| crystal | space group | case | functional | intrinsic (undoped) thermoelectric power at 900 K [uV/K] |
|---|---|---|---|---|
| Sn2TeS | Pmn21, orthorhombic | temperature: 900, bands: hse06 | Boltzmann transport at a constant relaxation time (r²SCAN's bands fitted to HSE06's, with spin-orbit coupling) | 80 |
| ScGeSbTe4 | Pnma, orthorhombic | temperature: 900, bands: hse06 | Boltzmann transport at a constant relaxation time (r²SCAN's bands fitted to HSE06's, with spin-orbit coupling) | -69 |